DFT results

Ca₂ZnTe₃ (space group Immm, No. 71) | PET-OMAD-S (machine-learned potential) | volume: 28.4 Å³ per atom
Si (space group C2/m), +2.4% biaxial strain in the (010) plane | GW (G0W0@PBE) | calculated band gap: 1.08 eV [experiment: unstrained Si (phase not stated): band gap = 1.12 eV (indirect, intrinsic)]
In3Ag2Co2Sb3 (space group P3m1) | OFR2 | density of states within about 0.2 eV of the Fermi level: 0.525 states/eV per atom
KNi2Te2 (space group I4/mmm) | vdW-DF3-opt1 | volume: 23.1 Å³ per atom
Sc8AsP3Te4 (space group R-3m) | HISS | density of states within about 0.4 eV of the Fermi level: 0.332 states/eV per atom
ScBi (scandium bismuthide) (space group R3̄m, No. 166), lattice fixed to that of AmBi | PBEsol | mean distance to the nearest neighbour: 3.187 Å | mean distance from the Sc site to its 6 nearest neighbours: 3.187 Å
PtNi2Si4 (space group R-3m) | LDA | density of states within about 0.2 eV of the Fermi level: 0.268 states/eV per atom
ZnY₂Pd₃ (space group P4/mmm, No. 123), ε_biax = +1% in the (001) plane | SG4 | volume: 18.7 Å³ per atom